Computed values

At the r2SCAN+rVV10 level, the etch step (*O)3SiH + HF(g) + H2O(g) → (*O)2SiHF + *OH + H2O(g) (HF breaking the Si-O back bond, with H2O as the proton's relay) on α-cristobalite SiO2(101) surface with 4.9 Si-H groups per nm² (supercell cross-section 1.63 nm²) shows a Si-F distance at the transition state (a bond that the reaction forms) of 1.75 Å, a O-H distance at the transition state (a bond that the reaction forms, shorter of two) of 1.01 Å, a O-H distance at the transition state (a bond that the reaction forms, longer of two) of 1.27 Å, a F-H distance at the transition state (a bond that the reaction breaks) of 1.54 Å, a O-H distance at the transition state (a bond that the reaction breaks) of 1.17 Å and a Si-O distance at the transition state (a bond that the reaction breaks) of 1.79 Å.
At the r2SCAN+rVV10 level, the etch step (*Ge)(*GeF)(*Si)SiF → (*Ge)(*Si)SiF2 + *Ge (F moving from its neighbour; once the site has reacted with 1 F2) on bare Si0.5Ge0.5(100) in the p(2×2) buckled-dimer reconstruction (supercell cross-section 1.22 nm²) (remark: one random arrangement of the alloy) shows a Si-F distance at the transition state (a bond that the reaction forms) of 2.09 Å, a Ge-F distance at the transition state (a bond that the reaction breaks) of 1.96 Å and a lower bound on the transition state's imaginary frequency of 223 cm-1.